According to r²SCAN + Boltzmann transport with a constant mean free path, tetragonal Ag1 Hf2 [I4/mmm] (r2SCAN structure) (remark: this method missed its lab check) has a low-field Hall coefficient R_0 for H ∥ a at T = 295 K of 5.53 ×10⁻¹⁰ m³/C, an ordinary weak-field Hall coefficient at 295 K with the field along the c axis (negative for electron-like carriers) of 2.85 ×10⁻¹⁰ m³/C and a direction-averaged ordinary low-field Hall coefficient R_H at 295 K (negative for electrons) of 4.64 ×10⁻¹⁰ m³/C.
According to DD-PBE0 on HSE06 geometries, substitutional Ta in diamond cubic Si (charge -1, spin 1, about Td symmetry, nucleus: Si with 3 Si at 2.34 Å and 1 Ta at 2.49 Å, 2.49 Å from the atom with the most spin, mean of 4 alike) (remark: the isotropic part lacks core polarization) has an isotropic hyperfine constant a(²⁹Si) of 23.3 MHz and a b(²⁹Si) (A∥ = a + 2b) of 0.48 MHz.
At the ωB97M-V//ωB97X-D3(BJ) level, gas-phase decomposition of the AlH2(OSiH3)⁻ anion to SiH3O⁻ and neutral AlH2 (remark: not checked against measurements) shows a dissociation energy D_0 of 2.91 eV.
According to r²SCAN+rVV10, layered hexagonal phase of Al0.67Sc0.33N with an yttrium cation fraction of 2.08%, constrained to stay flat (stress-free, one quasi-random Al31Sc16YN48 cell) has a N effective coordination number of 4.6 and an average first-shell bond length of N of 2.021 Å.
According to HSE06 ΔSCF on r²SCAN+rVV10 geometries, a Hf atom (bonded to 4 Br, and to 2 O of the surface) of intact adsorbed HfBr4 on amorphous SiO2 with 4.1 Si-CH3 per nm² (coverage 0.69 per nm²) (remark: not checked against measurements; one small patch, and a learned potential made the glass; less sure for a transition metal in a compound) has an E_B(Hf 4f7/2) − E_B(Hf 4f7/2 of Hf bonded to 4 Br in gas-phase HfBr4) of -1.81 eV.
According to DFT (PBEsol), TiCu3 [Pmmn] (r2SCAN structure, axes a < c < b) has a ballistic conductance per unit area across the (111) plane of 0.618 ×10¹⁵ S/m².
At the r²SCAN with HSE06 band edges level, Mg on Al's site in Al7BN8 [Cm] (an ordered alloy, on the 4b site with 4 N neighbours at a mean 1.90 Å, in the growth that favours it most, with chemical potentials relative to the elements of -0.85 eV for Mg and -2.23 eV for Al) (remark: the host itself is unstable; the chemical potentials are unsure; an unsure finite-size correction; not checked against measurements) shows a defect formation energy ΔH_D,q (q = +3, E_F = E_V) of -0.34 eV.
According to hybrid DFT (HSE06), a Sn dopant on a Hf site in monoclinic HfO2 [P21/c] (charge +1, spin 1/2, about C1 symmetry, nucleus: O with 3 Hf at 2.04 to 2.20 Å, 2.65 Å from the atom with the most spin) has a site-projected net spin of p character (PAW sphere) of 0.076 electrons.
At the DFT (r2SCAN) level, an O atom (bonded to 3 In and 1 Zn; 2.94 Å from the defect) at an O vacancy (charge 0; the missing O was bonded to 3 In; nearest metals In at 1.6 Å, In at 2.0 Å, In at 2.3 Å, In at 3.6 Å and In at 3.6 Å) in a-In-Zn-O (cation ratio In:Zn = 2:1) (remark: such values missed their lab check; a learned potential made the glass; it may ionize in a larger cell) shows a ¹⁷O quadrupolar coupling constant C_Q of -2.69 MHz and a η (EFG) of 0.45.
According to one-shot HSE06 on r²SCAN+rVV10 orbitals and geometries, an isolated GaN(10-10) slab of 6 cation planes built from the P6_3mc wurtzite phase (in-plane lattice relaxed, with areas as cut, bare) (remark: not checked against measurements; the k-mesh can miss a band edge) has an EA (bulk band edge, mean of both faces) of 3.43 eV.
At the PBE0-D3(BJ)/SMD//B3LYP-D4 level, OH⁻ attack on a Ti(OH)2F-OTi(OH)3 cluster representing TiO2 with Ti–O bond rupture in aqueous medium (3 further explicit waters, etchant at 1 mol/L, hydrolysis) (remark: this method missed its lab check; the change with temperature is unreliable; the metal has fewer neighbors than in many solids, so may react far more easily than its film; the metal may hold too few waters; ωB97M-V's barriers on metals are below measured ones; forms with a further bridge, which can be much lower, were left out) shows a base-10 logarithm of the per-bond Eyring rate in s⁻¹ at 80 °C and an etchant concentration of 1 mol L⁻¹ of 5.7.
According to rev-vdW-DF2, CCCHCHCCO/Mo(111) has a net Bader charge of the adsorbate of -3.16 e, a ΔΦ upon adsorption (1 adsorbate per 1.2 nm²) of 0.11 eV and a highest adsorbate normal-mode frequency (harmonic approximation) of 3056 cm^-1.